PBEsol gives TiTaGe2 in Pmm2 (+1% biaxial strain in the (100) plane) a longest Ge bond length in the first coordination shell of 3.040 Å and an εzz (z normal to the (100) plane) of -1.091 %.